Calculated properties

[r²SCAN+rVV10] cubic YMg(110)/hexagonal LaGa2(0001), coincidence cell 2: work of separation = 2.59 J/m², shortest distance across = 2.78 Å, contact potential = -0.551 eV
[r²SCAN+rVV10] interface between Ru(0001) and SrMoO4(112) (scheelite type) (remark: this method failed a lab check: a work of adhesion's change between two substrates): work of separation = 1.01 J/m², work of adhesion (at most twice the metal's surface energy) = 1.01 J/m², contact angle = 134 degrees
[r²SCAN+rVV10] P-3m1 SnSe2(0001) on P21/c As2S3(010): work of separation = 0.238 J/m², shortest distance across = 3.31 Å, interface dipole = -0.0108 eV
[r²SCAN+rVV10] P63/mmc Ti(0001) on Fd-3m Si(111) (remark: this method failed a lab check: work of separation): work of separation = 3.87 J/m²
[r²SCAN+rVV10 with HSE06 band edges] hexagonal Tm(10-11) contact on fluorite CaF2(111) (remark: this method failed a lab check: a barrier's change between two metals on one substrate; 4f levels left out): electron barrier = 1.73 eV, hole barrier = 7.77 eV
[r²SCAN] orthorhombic B4 Mo1 Ni2 Ta3 [Amm2, no. 38]: shear modulus = 135 GPa, Young's modulus = 351 GPa
[PBEsol] tetragonal Al1 La1 O1 Pt1 [P4/nmm, no. 129]: density = 8.34 g/cm³, energy above competing phases = 182 meV/atom, states at Fermi level = 0.29 per eV per atom
[G₀W₀@r²SCAN] quartz (silicon dioxide) [P3_221, no. 154]: theoretical least direct gap by G0W0 with spin-orbit coupling = 10.06 eV, theoretical excess of the least direct gap over the band gap by G0W0 with spin-orbit coupling = 0.31 eV